Calculated properties

When TlAg$_2$RbSe$_2$ (space group P-3m1, no. 164) (P-3m1 order with 25% unlike pairs) is calculated with PET-MAD-S 1.6 (machine-learned potential), the volume is 28 Å³ per atom.
When γ-CsPbI3 (space group Pnma) is calculated with HSE06, the longest distance from Cs to its first shell of neighbours is 4.432 Å.